DFT-PBEsol gives Ti2Ni2Cu2InAl (space group P-4m2) a K$_{0}$ of 158 GPa.
rVV10 predicts that P (space group P2/m, monoclinic) (+0.5% uniaxial strain along [010]) has a lowest ω$_{opt}$(Γ) (< 0 if imaginary) of 145.1 cm⁻¹.
DFT-PBEsol gives WMoRhRu (space group Pmmm) (remark: without LO-TO splitting) a highest-frequency Γ mode without LO–TO splitting of 226 cm⁻¹.
r2SCAN+D3(BJ) predicts that SrBaRbO$_{6}$Br (space group R3m, rhombohedral) has an average volume per atom of 16.9 A^3/atom.
hybrid DFT (HSE06) gives WV (space group R$\bar{3}$m, rhombohedral) (4 + 4 superlattice) a theoretical band gap of 0.00 eV.
MACE-MPA-0 (machine-learned potential) predicts that TaHf3C4 (space group Pm-3m) has a longitudinal acoustic velocity (polycrystalline average) of 6.821 km s⁻¹, a transverse wave speed c$_{T}$ in a polycrystalline solid of 4.136 km s⁻¹ and a Debye temperature from elastic constants of 591.8 K.
rVV10 gives Sn2ScSbS5 (space group R3m) an average volume per atom of 25.3 A^3/atom.
DFT (r2SCAN) predicts that Sn$_{2}$Si$_{3}$C$_{3}$ (space group Pm, monoclinic) has an average volume per atom of 15.2 A^3/atom.
DFT-PBEsol gives InY$_{2}$Mg (space group Immm, orthorhombic) a near-Fermi-level density of states (DOS, window half-width ≈ 0.4 eV) of 0.687 states/eV per atom and a highest phonon frequency at q = 0 for the cell used in the calculation of 230.8 cm⁻¹.
MACE-MPA-0 (machine-learned potential) predicts that Y$_{2}$O$_{2}$ClBr (space group P4mm, tetragonal) (remark: doubtful: it relaxed to a cell whose proportions differ from the given one's by over 8%) has a K$_{0}$ of 33 GPa.
MACE-MPA-0 (machine-learned potential) gives Hg$_{2}$Mg$_{2}$STe$_{3}$ (space group R3m, rhombohedral) a ΔH$_{f}$ of -0.54 eV atom⁻¹.
r2SCAN0 predicts that HfTiGe2O8 (space group Cmmm) has a theoretical band gap of 4.22 eV.